Computed values

Q: What does ωB97M-V//ωB97X-D3(BJ) give for an intermediate in the insertion ScCl3(g) + SiF2(g) → Sc(SiClF2)Cl2(g) (singlet, both breaking and forming bonds present) (remark: not checked against measurements)?
A: The enthalpy at 298 K relative to the separated reactants is -99.6 kJ/mol.

Q: What does PBE0-D3(BJ)//ωB97X-D3(BJ) give for the reactant complex of the gas-phase reaction MoCp2 + SiH3OH → MoH(OSiH3)Cp2 (triplet; second reactant: a molecular model of a lone silanol, in its smallest model; surface modeled: silica) (remark: not checked against measurements)?
A: The enthalpy at 298 K relative to the separated reactants is -29.7 kJ/mol.

Q: What does r²SCAN-D4//ωB97X-D3(BJ) give for the reactant complex (Mo(CO)5 + Si(NH2)4 → MoH(NHSi(NH2)3)(CO)5, gas phase) (singlet; second reactant: a molecular model of an amino group; surface modeled: silicon nitride) (remark: not checked against measurements)?
A: The enthalpy at 298 K relative to the separated reactants is -129.2 kJ/mol.

Q: What does ωB97M-V//ωB97X-D3(BJ) give for the entrance complex for the In(CH2)(CH3)2 + CH4 abstraction channel of the gas-phase In(CH3)3 + CH3 reaction (calculated as a doublet) (remark: not checked against measurements)?
A: The enthalpy at 298 K relative to the separated reactants is -19.0 kJ/mol.

Task: estimate the PW6B95-D3(BJ)//ωB97X-D3(BJ) result for the product complex of the gas-phase reaction Si(CH3)3(NHSi(CH3)3) + SiF(OH)(OSiH3)2 → Si(CH3)3(OSiF(OSiH3)2) + Si(CH3)3(NH2) (singlet; second reactant: a molecular model of a silanol beside a fluoride; surface modeled: silica) (remark: not checked against measurements).
Answer: enthalpy at 298 K relative to the separated reactants -94.0 kJ/mol

Task: estimate the PBE0-D3(BJ)//ωB97X-D3(BJ) result for an intermediate in the gas-phase ligand-exchange reaction NiCl2 + AlH3 → NiHCl + AlH2Cl (S = 1, with both the original and the newly formed bonds) (remark: not checked against measurements).
Answer: enthalpy at 298 K relative to the separated reactants -182.3 kJ/mol

Q: What does PBE0-D3(BJ)//ωB97X-D3(BJ) give for an intermediate of the gas-phase ligand exchange Mo(CH2CHCH2)Cp(CO)2 + AlH3 → MoHCp(CO)2 + AlH2(CH2CHCH2) (singlet, both breaking and forming bonds present) (remark: not checked against measurements)?
A: The enthalpy at 298 K relative to the separated reactants is -53.0 kJ/mol.

Task: estimate the PW6B95-D3(BJ)//ωB97X-D3(BJ) result for an intermediate of the gas-phase ligand exchange MoCp(CO)2(NO) + AlCl3 → MoCl(CO)2(NO) + AlCpCl2 (singlet, both breaking and forming bonds present) (remark: not checked against measurements).
Answer: enthalpy at 298 K relative to the separated reactants -30.3 kJ/mol

Q: What does ωB97M-V//ωB97X-D3(BJ) give for the reactant complex of the gas-phase oxidative addition Ir(C2H4)Cp + SiH2Cl2 → Ir(SiH2Cl)(C2H4)CpCl (2S+1 = 1) (remark: not checked against measurements)?
A: The enthalpy at 298 K relative to the separated reactants is -59.9 kJ/mol.

Task: estimate the ωB97M-V//ωB97X-D3(BJ) result for the reactant-complex minimum on the gas-phase potential energy surface for Al(CH3)3 + Si(NH2)4 → Al(NHSi(NH2)3)(CH3)2 + CH4 (singlet; second reactant: a molecular model of an amino group; surface modeled: silicon nitride) (remark: not checked against measurements).
Answer: enthalpy at 298 K relative to the separated reactants -104.4 kJ/mol

Task: estimate the PW6B95-D3(BJ)//ωB97X-D3(BJ) (ωB97X-V for some structures) result for the reactant-complex minimum on the gas-phase potential energy surface for the oxidative addition Ru(C6H6) + NH3 → RuH(C6H6)(NH2) (triplet state) (remark: not checked against measurements).
Answer: enthalpy at 298 K relative to the separated reactants -87.0 kJ/mol

Task: estimate the PBE0-D3(BJ)//ωB97X-D3(BJ) result for an intermediate of the gas-phase ligand exchange Rh(CH2CHCHCH2)Cp + AlH3 → RhH(CH2CHCHCH2) + AlH2Cp (singlet, with both the old and the new bonds) (remark: not checked against measurements).
Answer: enthalpy at 298 K relative to the separated reactants -89.1 kJ/mol